Calculated properties

Crystal; Space group; Functional; Result
Fe2Mn; P-3m1, trigonal; PBEsol+SOC; "density of states within about 0.4 eV of the Fermi level 1.263 states/eV per atom; largest spin moment on one atom 1.975 μB; largest orbital moment on one atom, in size 0.044 μB"
Pd3Au2Al; C2/m, monoclinic; r²SCAN+SOC; density of states within about 0.4 eV of the Fermi level 0.285 states/eV per atom